Simulation summary

CsRbO6Cl2 (space group No. 160), neutral Cl vacancy (V_Cl) (site 1 of 2), 30-atom cell, from the pure elements / PBE+D3(BJ) (remark: doubtful: it includes the strain energy of another functional's geometry) / defect formation enthalpy ΔHf 1.24 eV
SbP (space group No. 39), 2D sheet, 2 layers / DFT-LDA / density of states within about 0.2 eV of the Fermi energy 0.082 states/eV per atom
Pb2Si3C5 (space group No. 5) / GGA-PBE / heat of formation 0.49 eV/atom
GaAl2P2As (space group No. 8) / r²SCAN / heat of formation -0.63 eV/atom
lead tin telluride PbSn4Te5 (space group No. 139), Sb on the Sn site (Sb_Sn) (site 2 of 2), 12.5% Sb / r²SCAN (remark: doubtful: the cells may differ in a second way, such as a distortion that only some of them made, so their differences needn't come from the stated change) / lattice constant a 4.516 angstrom / cell parameter along the c axis 32.42 angstrom / average distance from the dopant site to its 6 nearest neighbors 3.190 angstrom / lattice volume change on a per-atom basis 0.447 %
hafnium titanium oxide HfTiO4 (space group No. 113), (100) surface, 9.5 Å film / GGA-PBE / ionization potential (IP) 7.53 eV
InGa2N3 (space group P3m1) / GGA-PBEsol / lattice constant a 3.295 angstrom / cell parameter along the c axis 16.23 angstrom
NiPd, (110) film, about 8 Å thick ({100} on the underlying cubic axes) / GGA-PBE / net magnetization 0.56 μB per atom
BiSbTe3 (space group No. 12), 2D sheet, 2 layers / r2SCAN+rVV10 / ionization potential (IP) 4.93 eV
TiGeN2O (space group No. 9) / GW (G0W0 from PBE) / calculated band gap Eg 4.36 eV
Ti4Si3Ge (space group P2/m) / GGA-PBEsol / heat of formation -0.59 eV/atom
RuRhGa2 (space group Fm-3m) / MACE-MPA-0 (machine-learned potential) / heat of formation -0.54 eV/atom